formula; symmetry; system; method; result
β-GaInO₃; -; (001) plane strained biaxially by -0.8%; PBEsol; "strain energy 1.543 meV atom⁻¹; average in-plane stress (tensile positive) -2.222 GPa"
TaWN2; Pmm2; +1% biaxial strain in the (010) plane; PET-OMat-S (machine-learned potential); "strain energy 4.701 meV atom⁻¹; average in-plane stress (tensile positive) 6.739 GPa"
Sb₂OS₂; -; freestanding sheet, ε_yy = +4.8%, other strain components zero, y in-plane and ⊥ shortest lattice vector; MACE-MPA-0 (machine-learned potential); "strain energy 6.168 meV atom⁻¹; uniaxial stress as force per unit width (positive for tension) 0.921 N/m"
monoclinic TaLiO₃; C2/c; (100) plane strained biaxially by -1%; PBE; "strain energy 1.135 meV atom⁻¹; average in-plane stress (tensile positive) -1.192 GPa"
orthorhombic BiNa₃O₄; Cmmm; (001) plane strained biaxially by -2.4%; PBE; "strain energy 6.576 meV atom⁻¹; average in-plane stress (tensile positive) -3.324 GPa"
rhombohedral InY₃N₄; R-3m; -2.4% axial strain in the [0001] direction; PBEsol; "strain energy 7.117 meV atom⁻¹; stress along the uniaxial loading direction (positive for tension) -6.596 GPa"
orthorhombic Nb₂Pd₃Se₈; Pbam; (010) plane strained biaxially by -2.4%; MACE-MPA-0+D3(BJ) (machine-learned potential); "strain energy 6.854 meV atom⁻¹; average in-plane stress (tensile positive) -2.076 GPa"
tetragonal MnNi; P4/mmm; -0.75% axial strain in the [001] direction; MEAM (force field); "strain energy 0.230 meV atom⁻¹; stress along the uniaxial loading direction (positive for tension) -0.835 GPa"
orthorhombic Ta₂O₅; Pmm2; +3% shear deformation between [100] and [001]; PBEsol; "strain energy 2.524 meV atom⁻¹; shear stress 2.171 GPa"
tetragonal GaScP₂O₈; P-4; (001) plane strained biaxially by +2%; PBEsol; "strain energy 1.014 meV atom⁻¹; average in-plane stress (tensile positive) 0.490 GPa"
rock-salt PbTe; Fm-3m; +1.2% uniaxial strain along [001]; GFN1-xTB (tight binding); "strain energy 4.187 meV atom⁻¹; stress along the uniaxial loading direction (positive for tension) 3.604 GPa"
tetragonal LiKSe; P4/nmm; uniaxial ε_[100] = +1.6%, ε_⊥ = 0; PBEsol; "strain energy 0.860 meV atom⁻¹; stress along the uniaxial loading direction (positive for tension) 0.807 GPa"
orthorhombic Al₆CuPt₂NiCo₂; Pmm2; +0.8% axial strain in the [001] direction; MACE-MPA-0 (machine-learned potential); "strain energy 0.247 meV atom⁻¹; stress along the uniaxial loading direction (positive for tension) 0.799 GPa"
SrSbSe2F; P4/nmm; +1.2% biaxial strain in the (001) plane; r²SCAN+D3(BJ); "strain energy 0.896 meV atom⁻¹; average in-plane stress (tensile positive) 1.394 GPa"
monoclinic Zr₂HfCo₆Si₆; C2/m; (001) plane strained biaxially by +0.8%; CHGNet 0.3.0 (machine-learned potential); "strain energy 0.934 meV atom⁻¹; average in-plane stress (tensile positive) 1.316 GPa"
monoclinic NiPdSi₂; P2₁/m; (001) plane strained biaxially by +0.5%; PET-OMAD-S (machine-learned potential); "strain energy 0.462 meV atom⁻¹; average in-plane stress (tensile positive) 1.129 GPa"